optB88-vdW//rev-vdW-DF2 run on reaction Ir(hfac)* + O* → Ir(CF3C(O)CC(CF3)O)* + OH* on Ir(111), hfac: hexafluoroacetylacetonate (remark: the same calculation in rev-vdW-DF2 missed its lab check; the barrier may be too low, as DFT didn't follow the whole path) finished: activation barrier from the separately adsorbed reactants = 1.91 eV
optB88-vdW//rev-vdW-DF2 run on reaction of adsorbed Cp with adsorbed atomic O to form adsorbed cyclo[CCHCHCHCH] and adsorbed OH on Rh(211) (remark: the same calculation in rev-vdW-DF2 missed its lab check) finished: activation barrier from the separately adsorbed reactants = 1.33 eV
r2SCAN+rVV10//rev-vdW-DF2 run on acac* + H₂O* → Hacac* + OH* on Mo(321), Hacac: acetylacetone (enol), acac: acetylacetonate (remark: the same calculation in rev-vdW-DF2 missed its lab check) finished: activation barrier from the separately adsorbed reactants = 0.40 eV
r2SCAN+rVV10//rev-vdW-DF2 run on reaction Ru(CH2CHCHCH2)(PhEt)* + O* → Ru(cyclo[C(CHCH3)CHCHCHCHCH])(CH2CHCHCH2)* + OH* on Ru(0001), PhEt: ethylbenzene (remark: the same calculation in rev-vdW-DF2 missed its lab check; the barrier may be too low, as DFT didn't follow the whole path) finished: activation barrier from the separately adsorbed reactants = 1.73 eV
optB88-vdW//rev-vdW-DF2 run on reaction MoO₂Cl₂* + SiI₃* → MoO₂Cl* + SiClI₃* on the Si-terminated tetragonal MoSi₂(112) surface (remark: the same calculation in rev-vdW-DF2 missed its lab check; close to its periodic image, so may depend on the cell's size; only an estimate, as no saddle converged) finished: activation barrier from the separately adsorbed reactants = 1.13 eV